Computed values

Q: What does r2SCAN give for Zr2As [I4/mmm] (+1% axial strain in the [001] direction)?
A: The lattice constant a is 3.933 Å, the lattice constant c is 15.38 Å, the density is 7.187 g/cm³, the mean distance to the nearest neighbour is 2.797 Å, the shortest distance from Zr to its first shell of neighbours is 2.781 Å and the longest distance from Zr to its first shell of neighbours is 2.889 Å.

Q: What does r2SCAN give for Sn2GePb5 [Cmm2]?
A: The lattice constant a is 9.414 Å, the lattice constant b is 9.505 Å, the lattice constant c is 6.735 Å, the density is 7.418 g/cm³, the mean distance to the nearest neighbour is 2.818 Å and the shortest distance from Ge to its first shell of neighbours is 2.724 Å.

Q: What does r2SCAN give for MgZnS2 [P3m1] (-1.2% biaxial strain in the (0001) plane)?
A: The lattice constant a is 3.859 Å, the lattice constant c is 6.433 Å, the density is 3.079 g/cm³, the mean distance to the nearest neighbour is 2.354 Å, the shortest distance from Zn to its first shell of neighbours is 2.331 Å and the longest distance from Zn to its first shell of neighbours is 2.358 Å.

Q: What does PBEsol give for Mg3Zn2S3Se2 [R3m] (-1.5% uniaxial strain along [1-100])?
A: The lattice constant a is 3.958 Å, the lattice constant c is 49.02 Å, the density is 3.393 g/cm³, the mean distance to the nearest neighbour is 2.389 Å, the shortest distance from Mg to its first shell of neighbours is 2.429 Å and the longest distance from Mg to its first shell of neighbours is 2.579 Å.

Task: estimate the r2SCAN+D3(BJ) result for In5GaSe3S3 [P3m1] ((0001) in-plane biaxial strain of +2.25%).
Answer: lattice constant a 3.988 Å, lattice constant c 24.26 Å, density 4.856 g/cm³, mean distance to the nearest neighbour 2.575 Å, shortest distance from In to its first shell of neighbours 2.548 Å and longest distance from In to its first shell of neighbours 2.796 Å

Task: estimate the r2SCAN result for Sr2Bi2O2Te3 [C2/m].
Answer: lattice constant a 14.43 Å, lattice constant b 4.298 Å, lattice constant c 9.746 Å, density 6.496 g/cm³, mean distance to the nearest neighbour 2.530 Å and β of the conventional cell 121.5 °

Q: What does r2SCAN give for CsMgN3O6 [R3]?
A: The lattice constant a is 7.572 Å, the lattice constant c is 9.026 Å, the density is 3.282 g/cm³ and the mean distance to the nearest neighbour is 1.495 Å.

Q: What does r2SCAN give for CsSrSb [P4/nmm]?
A: The lattice constant a is 5.728 Å, the lattice constant c is 8.888 Å, the density is 3.898 g/cm³ and the mean distance to the nearest neighbour is 3.519 Å.

Q: What does r2SCAN give for Ni2CuAl [P4/mmm]?
A: The lattice constant a is 3.667 Å, the lattice constant c is 3.332 Å, the density is 7.704 g/cm³, the mean distance to the nearest neighbour is 2.477 Å and the shortest distance from Ni to another atom is 2.477 Å.

Experiment gives Al2CO (wurtzite, P63mc) a density of 3.09 g/cm³ (X-ray density).
Task: estimate the r2SCAN result for aluminium monoxycarbide (Al2CO) [P-4m2].
Answer: lattice constant a 3.272 Å, lattice constant c 4.133 Å, density 3.075 g/cm³, mean distance to the nearest neighbour 1.924 Å and shortest distance from Al to another atom 1.912 Å

Task: estimate the r2SCAN result for AlGeO3 [P-31m] (at 5 GPa).
Answer: lattice constant a 4.783 Å, lattice constant c 5.694 Å, density 4.345 g/cm³, mean distance to the nearest neighbour 1.796 Å and change in volume -3.208 %

Q: What does r2SCAN give for Ca2BiSb2 [Immm] ((100) in-plane biaxial strain of -1.2%)?
A: The lattice constant a is 4.415 Å, the lattice constant b is 7.669 Å, the lattice constant c is 8.886 Å, the density is 5.880 g/cm³, the mean distance to the nearest neighbour is 3.190 Å and the shortest distance from Sb to its first shell of neighbours is 3.058 Å.

Task: estimate the r2SCAN+D3(BJ) result for Pt3SeS3Te2 [P3m1].
Answer: lattice constant a 3.758 Å, lattice constant c 15.08 Å, density 9.143 g/cm³, mean distance to the nearest neighbour 2.511 Å, shortest distance from Te to its first shell of neighbours 2.612 Å and longest distance from Te to its first shell of neighbours 2.613 Å

Task: estimate the r2SCAN result for TiRh5 [Cmmm] (+2% axial strain in the [001] direction).
Answer: lattice constant a 3.775 Å, lattice constant b 11.43 Å, lattice constant c 3.890 Å, density 11.12 g/cm³, mean distance to the nearest neighbour 2.665 Å and shortest distance from Ti to its first shell of neighbours 2.656 Å

Q: What does r2SCAN give for MgZrTiO5 [Cmc21] (pressure: 2 GPa)?
A: The lattice constant a is 3.860 Å, the lattice constant b is 10.02 Å, the lattice constant c is 10.14 Å, the density is 4.123 g/cm³, the mean distance to the nearest neighbour is 1.940 Å and the shortest distance from Ti to its first shell of neighbours is 1.803 Å.

Task: estimate the r2SCAN+D3(BJ) result for CN2OS2 [P212121] (pressure: 2 GPa).
Answer: lattice constant a 3.925 Å, lattice constant b 9.232 Å, lattice constant c 10.20 Å, density 2.159 g/cm³, mean distance to the nearest neighbour 1.406 Å and shortest distance from O to its first shell of neighbours 1.466 Å

Q: What does HSE06 give for Pb2Cd2S3Te [Cm] (-0.8% axial strain in the [010] direction)?
A: The lattice constant a is 13.65 Å, the lattice constant b is 4.005 Å, the lattice constant c is 7.721 Å, the density is 6.825 g/cm³, the mean distance to the nearest neighbour is 2.716 Å and the shortest distance from Te to its first shell of neighbours is 2.883 Å.

Q: What does r2SCAN give for Pd5Sn [C2/m] (+1.5% biaxial strain in the (010) plane)?
A: The lattice constant a is 8.818 Å, the lattice constant b is 3.954 Å, the lattice constant c is 5.657 Å, the density is 11.45 g/cm³, the mean distance to the nearest neighbour is 2.781 Å and the shortest distance from Pd to its first shell of neighbours is 2.773 Å.

Q: What does r2SCAN+D3(BJ) give for AgGeSeS2 [C2/m] ((001) in-plane biaxial strain of +3%)?
A: The lattice constant a is 13.51 Å, the lattice constant b is 3.647 Å, the lattice constant c is 9.618 Å, the density is 4.553 g/cm³, the mean distance to the nearest neighbour is 2.311 Å and the shortest distance from Ag to its first shell of neighbours is 2.496 Å.

As measured, Hf2S (P63/mmc) has a = 3.37, c = 11.79 Å (anti-2Ha-NbS2 type) and a density of 11 g/cm³ (x-ray).
Q: What does r2SCAN give for Hf2S [P63/mmc]?
A: The lattice constant a is 3.382 Å, the lattice constant c is 11.74 Å, the density is 11.11 g/cm³ and the mean distance to the nearest neighbour is 2.627 Å.

In the lab, ScS (Fm-3m) shows a = 5.192 Å (NaCl type) and a density of 3.66 g/cm³ (NaCl type, 298 K).
Task: estimate the r2SCAN result for rock-salt scandium monosulphide.
Answer: lattice constant a 5.217 Å, density 3.604 g/cm³, mean distance to the nearest neighbour 2.608 Å and mean distance from S to its 6 nearest neighbours 2.608 Å

Experimentally, NiSe2 (Pa-3) has a density of 6.7948 g/cm³ (300 K).
Task: estimate the r2SCAN+rVV10 result for nickel diselenide (NiSe2) [P-3m1].
Answer: lattice constant a 3.544 Å, lattice constant c 4.971 Å, density 6.652 g/cm³ and mean distance to the nearest neighbour 2.383 Å

Q: What does HSE06 give for YScGe2O7 [C2] ((001) in-plane biaxial strain of -0.8%)?
A: The lattice constant a is 6.739 Å, the lattice constant b is 8.789 Å, the lattice constant c is 4.932 Å, the density is 4.537 g/cm³, the mean distance to the nearest neighbour is 1.818 Å and the shortest distance from O to its first shell of neighbours is 1.741 Å.

Task: estimate the r2SCAN result for Zr3N2 [R-3m].
Answer: lattice constant a 3.265 Å, lattice constant c 23.66 Å, density 6.883 g/cm³, mean distance to the nearest neighbour 2.297 Å, shortest distance from Zr to its first shell of neighbours 2.292 Å and longest distance from Zr to its first shell of neighbours 2.304 Å